First-principles data

[r²SCAN+rVV10] orthorhombic lithium zinc aluminum telluride LiZn2AlTe4 [No. 62]: volumetric mass density = 4.84 g/cm³, energy relative to the most stable decomposition products = 53 meV per atom, cohesion energy = 2.97 eV per atom
[HSE06, with the vacuum from r²SCAN+rVV10] (001)-oriented tetragonal ScOBr surface [No. 129]: ionization potential from the HSE06 hybrid functional = 8.01 eV, electron affinity χ of the lowest-energy surface calculated with HSE06 = 4.46 eV
[r2SCAN meta-GGA] tetragonal calcium manganese aluminum hydride CaMn4Al8H [No. 139]: volumetric mass density = 3.88 g/cm³, cohesion energy = 3.54 eV per atom, DOS at EF = 0.326 per eV per atom
[r²SCAN+rVV10] (001)-oriented tetragonal BaCN2 surface: E_surf = 0.84 J m⁻²
[r2SCAN meta-GGA] orthorhombic intermetallic TcCoAl4 [No. 65]: enthalpy of formation = -0.46 eV per atom
[r²SCAN+rVV10] trigonal zirconium thallium phosphide Zr3Tl2P2 [No. 164]: volume per atom = 21.9 Å³ per atom
[r2SCAN meta-GGA] orthorhombic sodium barium hydride NaBaH3 [No. 62]: volume per atom = 16.2 Å³ per atom
[r²SCAN+rVV10] (111)-oriented cubic intermetallic Zr2MoRh surface [No. 225]: vacuum work function = 3.93 eV